Calculated properties

| Crystal | Space group | Functional | Calculated direct gap E_g,dir [eV] |
|---|---|---|---|
| Ta2RuNiSn2 | No. 122 | r²SCAN | 0.737 |